Calculated properties

Sc4PdAu2Ga (space group R-3m) by r²SCAN => C33 184.3 GPa, C44 37.45 GPa, Poisson's ratio ν_H in the Hill approximation 0.337, v_L (polycrystal) 4.439 km/s, S-wave velocity of the polycrystalline material 2.204 km/s, θ_D^el 276.5 K
HfNbGaC (space group P-6m2) by HSE => C33 276.2 GPa, C44 130.7 GPa, Poisson's ratio ν_H in the Hill approximation 0.231, v_L (polycrystal) 5.788 km/s, S-wave velocity of the polycrystalline material 3.422 km/s, θ_D^el 456.0 K
ordered ZrS0.25Se1.5Te0.25 (space group P3m1) by rVV10 => C33 44.39 GPa, C44 11.05 GPa, Poisson's ratio ν_H in the Hill approximation 0.244
HfTaSe4 (space group P-3m1) by rVV10 => C33 48.58 GPa, C44 13.48 GPa, Poisson's ratio ν_H in the Hill approximation 0.236